Calculated properties

formula & case & functional & remark & interaction energy (2.4 Å apart) [eV] & interaction energy (2.6 Å apart) [eV] \\
\hline
isolated neutral Y–Lu diatomic system & zero of energy at infinitely separated atoms, lowest electronic state obtained & scalar-relativistic r2SCAN & not checked against measurements & -0.554 & -1.151 \\